Computed values

tetragonal P42/nmc phase of Hf0.5Zr0.5O2 with La (12.5% of cation sites) and Ti (6.25% of cation sites), charge-balanced by vacancies on 3.12% of the O sublattice, zero stress, one Hf13Zr13La4Ti2O62 special quasirandom structure (SQS) / PBEsol (remark: the same calculation in r2SCAN+rVV10 missed its lab check; the tetragonal cell is distorted, and is tetragonal only on average) / energy relative to the polar o-phase (Pca2_1): -30.3 meV per formula unit
the gas-phase dissociative electron attachment e⁻ + BMe2(NMe2) → BMe(NMe2)⁻ + CH3 / PBE0-D3(BJ)//ωB97X-D3(BJ) (remark: not checked against measurements) / 0 K thermochemical limit for the reaction: 4.45 eV
formation of Zn(C2H5)* and hfac* from Zn(C2H5)(hfac)* on the Rh(111) substrate, hfac: hexafluoroacetylacetonate / harmonic transition-state theory on RPBE//rev-vdW-DF2 (remark: the reactant is unbound in this method, so this means little) / log₁₀ of the forward rate constant kf (s⁻¹) at 200 °C: 12.7 / log₁₀ of the forward rate constant kf (s⁻¹) at 300 °C: 12.8 / log₁₀ of the forward rate constant kf (s⁻¹) at 400 °C: 12.8
amorphous In-Zn-O with In:Zn = 1:1, Zn atom (bonded to 4 O at 1.95 to 2.03 Å), quenched structure 1, no defects / HSE06 on r2SCAN geometries (remark: such values missed their lab check; a learned potential made the glass) / ⁶⁷Zn C_Q: -11.0 MHz
gaseous Mo2(O2CCF3)4 in the saturated vapor over solid Mo2(O2CCF3)4, molecular crystal, space group P-1, Z = 1 in the primitive cell / r2SCAN-D4//rev-vdW-DF2 (remark: the same calculation in rev-vdW-DF2 missed its lab check on differences between like compounds; melting and decomposition are ignored; this method overstates metal-organics' vapor pressures, on average over tenfold; a very soft mode may overstate the entropy and pressure) / mole fraction at the temperature giving a vapor pressure of 1 Torr: 1
gaseous In(NCO)3, name: tris(isocyanato)indium / binary-encounter-Bethe (BEB) theory on Hartree-Fock orbitals with an ωB97M-V threshold (remark: not checked against measurements) / maximum total ionisation cross section by electron impact: 14.9 Å² / electron energy at the peak of the ionisation cross section: 97 eV
gas-phase dissociation GaCl(OMe)⁻ → Ga(OMe) + Cl⁻ / ωB97M-V//ωB97X-D3(BJ) (remark: not checked against measurements) / dissociation energy at 0 K: 1.23 eV
Σ99 (771)[1-10] symmetric tilt grain boundary in diamond-cubic Ge / HSE06 (remark: not checked against measurements; a lower structure may exist; may depend on the cell's size) / γGB: 0.428 J/m^2
Pt2Si (diplatinum silicide) (I4/mmm), off-stoichiometric, +0.2 at.% Pt / RPBE + dilute-defect thermodynamics (remark: the same calculation in r2SCAN missed its lab check on diffusion in compounds; a lower path may exist) / effective activation energy of Si vacancy diffusion along the c axis at 300 °C (formation + migration): 3.51 eV / apparent c-axis diffusion activation energy at 300 °C, Pt antisite–vacancy complex mechanism, formation plus migration: 3.50 eV / apparent c-axis diffusion activation energy at 300 °C, Si antisite–vacancy complex mechanism, formation plus migration: 6.37 eV / Q_eff for c-axis diffusion via divacancies at 300 °C, E_f + Em: 2.82 eV / apparent activation energy for diffusion parallel to c by the Si interstitial mechanism at 300 °C, formation and migration energies combined: 5.16 eV
a-SiO2 (4.1 OH/nm²), reaction O-H* + HfCl4 → O-HfCl3* + HCl at a full inhibitor layer of bis(dimethylamino)dimethylsilane (bound by SiMe2(NMe2)2 + H* → SiC4H12N* + C2H7N; 2.1 per nm²), less one molecule per cell,, 1.45 nm² supercell, gas pressure 10 Pa / transition-state theory on ωB97M-V//r2SCAN+rVV10 (remark: not checked against measurements; an unconfirmed saddle; one patch of a glass that a learned potential made; the reference layer relaxed to a lower form; the slab has a lower form; with estimated vibrations) / Arrhenius activation energy at 250 °C, relative to the adsorbed state: 0.72 eV / decadic logarithm of the rate coefficient in s⁻¹ for reaction out of the adsorbed state at 250 °C: 6.2 / log10 of the reactive uptake coefficient at 250 °C: 0.0
bare Mo(110) surface relative to amorphous SiO2 with 4.1 OH nm⁻², initial uptake of bis(cyclopentadienyl)dihydridomolybdenum after the inhibitor acetylacetone (enol) (100 Pa; a full layer wherever it stays), precursor partial pressure 10 Pa / transition-state theory on r2SCAN+rVV10 (no better than guessing on published processes) (remark: this method missed its lab check on sticking probabilities; first steps on ideal surfaces, not a film's selectivity; one patch of a glass that a learned potential made; the slab has a lower form; this approach missed its lab check on selectivity; uptake on Mo(110) may be too high; uptake on SiO2 may be too high) / log10 of the ratio of the uptake rate on Mo(110) to that on SiO2 at 350 °C: -23.2
SiBr2Cl2 surface species on a TaSi2(10-12) slab with silicon termination / rev-vdW-DF2 / length of the Cl–Si bond in the adsorbed state: 2.04 Å / length of the Si–Br bond in the adsorbed state: 2.21 Å
low-density a-InGaZnO4 model with ρ = 5.53 g·cm⁻³, In atom (bonded to 5 O; to 6 O without the defect; 2.52 Å from the defect) at an O vacancy (charge +2; the missing O was bonded to 2 In, 1 Ga and 1 Zn; nearest metals Zn at 2.2 Å, In at 2.5 Å, In at 2.6 Å, Ga at 3.0 Å and Ga at 3.3 Å) / r2SCAN (remark: such values missed their lab check, which had only other elements; a learned potential made the glass; includes a lasting rearrangement of the glass) / C_Q (e²qQ/h) of ¹¹⁵In: 185 MHz / asymmetry ηQ of the quadrupole coupling tensor: 0.52
amorphous HfO2 with 6.7 OH per nm², after replacing 6.7 OH per nm² by Br, removal of one surface atom as HfBr4(g), 1.20 nm² cell / rev-vdW-DF2//r2SCAN+rVV10 (remark: not checked against measurements; a rebuilt layer, which a real surface needn't reach; an upper bound; one patch of a glass that a learned potential made) / removal energy at the easiest site found, with any ligands taken from the surface: 3.32 eV
wurtzite-structure Al0.75Sc0.25N with 6.25% cation-site occupancy by zirconium and 2.08% charge-compensating metal-site vacancies, (0001) thin film under +3% biaxial strain, one quasirandom Al32Sc12Zr3N48 supercell / r2SCAN+rVV10 / effective coordination of N atoms: 3.8 / mean N bond length: 1.969 Å
formation of Ta(CH3C(CH2)CH3)Cl4* and H* from Ta(CH3CH(CH2)CH3)Cl4* on the Al-terminated (110) facet of Al3Ta / rev-vdW-DF2 (remark: this method missed its lab check; the barrier may be too low, as DFT didn't follow the whole path) / activation barrier relative to the adsorbed reactant: 0.75 eV
Ge2O≡Si• center near the interface of HfO2/SiO2 with Si0.75Ge0.25(001) coherently strained to Si, 0.4 Å into the Si0.75Ge0.25 from interface 4, the lower (001) face of Si0.75Ge0.25 against SiO2, total charge 0, reaction: among the atoms of Si-H + HCl, a step that breaks Si-H, O-H and Hf-Cl and forms Si-Cl and H-H / r2SCAN+rVV10 (remark: one path at one site in one model; a more direct path may be much lower; the products have a lower arrangement; not checked against measurements) / barrier height for the reverse reaction: 0.92 eV
CHCCHC adsorbed on Ru(10-11) / rev-vdW-DF2 (remark: this method missed its lab check) / formation energy ΔEf with respect to gaseous CH4 and H2: 3.28 eV
one Ru atom on suspended single-layer h-BN with a 21.8° tilt GB made of 5-7 rings, B-B bonded, adsorbed from above, 96-atom sheet supercell / HSE06+rVV10 on r2SCAN+rVV10 geometries (remark: the cell has a second, opposite boundary) / E_HOMO vs. vacuum level on the side with the atom: -5.15 eV / lowest unoccupied level relative to vacuum on the atom side: -2.38 eV
Tl11Cd2Rb5 (Amm2), relaxed using the r2SCAN functional, a the shortest axis and b the longest / LAK + Boltzmann transport with a constant mean free path (remark: the same calculation in r2SCAN missed its lab check; may not be converged; so anisotropic that a polycrystal's value can lie far from the mean) / apparent Hall density at T = 295 K based on the magnitude of the average RH: 0.0828 ×10²² cm⁻³ / Hall-effect mobility at 295 K per nm of carrier mean free path: 12.2 cm² V⁻¹ s⁻¹
P42/nmc tetragonal ZrO2, Ni on 6.25% of cation sites, compensating O vacancies on 3.12% of O sites, zero stress, one Zr30Ni2O62 special quasirandom structure (SQS) / r2SCAN+rVV10 (remark: not checked against measurements) / Hill-averaged bulk modulus: 168 GPa / shear modulus (Voigt–Reuss–Hill average): 66 GPa
gas-phase reaction ReF5 → ReF4 + F / a collision-limit estimate on ωB97M-V//PBE0-D3(BJ) (remark: not checked against measurements) / log10(k∞,max/s⁻¹) at 200 °C: -25.2 / log10(k∞,max/s⁻¹) at 300 °C: -17.9 / log10(k∞,max/s⁻¹) at 400 °C: -12.8
amorphous HfO2 between TiN(001) electrodes with 5.2 more O per nm², Hf atom (bonded to 7 O at 2.04 to 2.25 Å; 3.4 Å into the amorphous HfO2 from the electrode's outer plane) in a stack / r2SCAN (remark: one small model of the interface; the stack has a lower, rebuilt form) / q_Bader(Hf) in the ground state: 2.72 e / number of electrons gained by the core-ionized atom in bands within ~1 eV of EF: 0.09
adsorbate-free Co (0001) facet, Cl atom (bonded to 3 Co of the surface) of reacted MoO2Cl2 (split into ClMoO2 (on Co) and Cl (on Co)), surface concentration Γ = 1.19 nm⁻² / PBEsol ΔSCF on r2SCAN+rVV10 geometries (remark: its lab check passed, but had no case like this; other products may be lower) / binding energy Eb of the chlorine 2p3/2 level with respect to the Fermi energy after calibration to one experimental line: 198.66 eV
a-HfF4, reaction Hf(py)* + pyridine(g) → Hf(py)2* (py = pyridine) at a top Hf atom (originally bonded to 6 F), 1.39 nm² slab cell / rev-vdW-DF2//r2SCAN+rVV10 (remark: not checked against measurements; a state may be metastable; one site of one small amorphous model) / energy of reaction for ligand uptake: -0.84 eV
adsorbate-free Mo (110) facet, C atom (in CH3OS; bonded to 3 H and S) of reacted MeSO3H (split into CH3OS (on Mo), O (on Mo) and OH (on Mo)), surface concentration Γ = 0.89 nm⁻² / PBEsol ΔSCF on r2SCAN+rVV10 geometries (remark: not checked against measurements; other products may be lower) / core-level C 1s binding-energy shift (relative to C bonded to 3 H and S in gaseous MeSO3H, after adding the adsorbate-free surface's work function): -2.40 eV
gaseous PtF, name: platinum monofluoride / ωB97X-D3(BJ) / Hirshfeld charge on Pt: 0.33 e / Hirshfeld charge on F: -0.33 e / Pt Hirshfeld spin population: 0.96 / F Hirshfeld spin population: 0.04
gas-phase reaction e + CH3Cl → CH2Cl + H⁺ + 2e / B2GP-PLYP-D3(BJ)//ωB97X-D3(BJ) (remark: this method's mean absolute error is over its lab check's limit) / 0 K thermochemical limit for the reaction: 17.70 eV
gas-phase reaction Zr(nPr)(NMe2)3 → ZrH(NMe2)3 + propene / PBE0-D3(BJ) (remark: not checked against measurements) / ΔH^‡(298 K), single step: 127.4 kJ mol⁻¹ / STS − S_reactants at 298 K and 1 bar, single step: -10 J/(mol K)
F_Mo defect 1.5 Å beneath the Si-terminated (110) surface of Mo3Si, F does not stay on-site when relaxed / RPBE on rescaled rev-vdW-DF2 geometries (remark: the same calculation in rev-vdW-DF2 missed its lab check on pure metals; metastable, as the impurity lies lower away from the site) / E_f(F_Mo) vs. HF(g) − 0.5 H2(g) and solid Mo: 2.35 eV / ΔE_seg (this site minus the equivalent site at 4.1 Å depth): -1.38 eV
gas-phase reaction SiF4 + NH3 → SiF3(NH2) + HF / CCSD(T)//PBE0-D3(BJ) / enthalpy change of the reaction at 298 K: 68.6 kJ mol⁻¹
amorphous Y2O3, one H2O molecule, at one cell's lowest site, centred 2.21 Å from the nearest atom of the undisturbed glass, closest contact H to O 1.43 Å, at rest / r2SCAN+rVV10 (remark: a learned potential made the glass; for the intact gas, which may also react with the glass) / atoms-in-molecules (AIM) net molecular charge: -0.11 e / longest molecular bond length: 1.065 Å / maximum host-atom displacement: 0.34 Å / energy cost of deforming the glass: 0.65 eV